Simulation summary

Task: estimate the r²SCAN result for interstitial molecular O2 in amorphous In-Ga-Zn-O with In:Ga:Zn of 2:3:1 (charge q = 0, triplet-state O2, no bonds from either O to metal cations) (remark: a learned potential made the glass).
Answer: distance between the two bonded oxygen atoms 1.209 Å, highest harmonic vibrational frequency of the defect atoms (host fixed) 1541 cm-1 and mean QTAIM charge of those O atoms -0.07 e

Q: What does r²SCAN give for an interstitial O2 molecule in amorphous In-Ga-Zn oxide (In:Ga:Zn = 2:1:2) (charge -1, as a superoxide ion, with O bonded to Zn at 2.19 Å, Ga at 2.30 Å, and O bonded to In at 2.33 Å, Zn at 2.42 Å) (remark: a learned potential made the glass)?
A: The distance between the two bonded oxygen atoms is 1.330 Å, the highest harmonic vibrational frequency of the defect atoms (host fixed) is 1122 cm-1 and the mean QTAIM charge of those O atoms is -0.43 e.

Task: estimate the r²SCAN result for a self-trapped hole center in the peroxide configuration (q = +2) in amorphous In-Ga-Zn oxide (1:3:6 cation ratio) (charge +2, as a peroxide ion, with O bonded to Zn at 2.01 Å, Zn at 2.09 Å, Zn at 2.14 Å, and O bonded to Ga at 1.92 Å, Zn at 1.97 Å) (remark: a learned potential made the glass; the holes would rather be in the valence band).
Answer: distance between the two bonded oxygen atoms 1.489 Å, highest harmonic vibrational frequency of the defect atoms (host fixed) 868 cm-1 and mean QTAIM charge of those O atoms -0.70 e

Task: estimate the r²SCAN result for an interstitial O2 molecule in a-InGaO with In:Ga = 3:1 (charge q = 0, triplet-state O2, no bonds from either O to metal cations) (remark: a learned potential made the glass).
Answer: distance between the two bonded oxygen atoms 1.218 Å, highest harmonic vibrational frequency of the defect atoms (host fixed) 1476 cm-1 and mean QTAIM charge of those O atoms -0.10 e